According to HSE06 hybrid DFT, interstitial H (charge 0; as H on metal; nearest metals Zn at 1.7 Å, Zn at 1.9 Å, Ga at 3.1 Å, Zn at 3.4 Å and Ga at 3.6 Å) in amorphous Ga-Zn oxide (Ga:Zn = 1:1) (remark: not checked against measurements; a learned potential made the glass; the structure isn't a minimum in HSE06) has an energy relative to the mean of the two neighbouring charge states (positive if this form is never stable, counting only the hydride at -1) of 2.46 eV.
According to HSE06 hybrid DFT, an O vacancy (charge +1; the missing O was bonded to 2 In and 1 Ga; nearest metals Ga at 1.7 Å, In at 2.3 Å, In at 2.4 Å, In at 3.1 Å and Ga at 3.5 Å) in amorphous indium-gallium oxide (3:1 In:Ga) (remark: not checked against measurements; a learned potential made the glass) has an energy relative to the mean of the two neighbouring charge states (positive if this form is never stable) of 1.18 eV.
According to HSE06 hybrid DFT, interstitial H (charge 0; as H on metal; nearest metals In at 2.3 Å, In at 2.5 Å, In at 2.6 Å, Ga at 2.7 Å and In at 2.8 Å) in low-density a-InGaZnO4 (ρ = 4.75 g/cm³) (remark: not checked against measurements; a learned potential made the glass; the structure isn't a minimum in HSE06) has an energy relative to the mean of the two neighbouring charge states (positive if this form is never stable, counting only the hydride at -1) of 2.30 eV.
At the HSE06 hybrid DFT level, an O vacancy with one H 2.4 Å away (charge 0; as H on metal; the missing O was bonded to 1 Ga and 2 Zn; the metals nearest to the vacant site are Zn at 1.6 Å, Ga at 1.8 Å, Ga at 2.7 Å, Zn at 2.9 Å and Zn at 3.4 Å) in amorphous oxide with a metal composition of In:Ga:Zn = 1:3:6 (remark: not checked against measurements; a learned potential made the glass) shows an energy relative to the mean of the two neighbouring charge states (positive if this form is never stable) of 1.16 eV.